MnFe₂Pd₄Ni₅ in #25, point defect Co_Ni (next to 4 Fe, 4 Ni and 4 Pd), 10% Co doping; PBEsol; D(E) averaged from about 0.4 eV below to about 0.4 eV above E_F 0.842 states/eV per atom; degree of spin polarisation around E_F -39.07 %; total spin magnetic moment of the cell 28.98 μ_B; highest spin moment of any atom 3.396 μ_B
Ta3Mo2CrN6 in P3m1, O substituting for N (site 6 of 6), 16.7% O; LDA; D(E) averaged from about 0.4 eV below to about 0.4 eV above E_F 0.477 states/eV per atom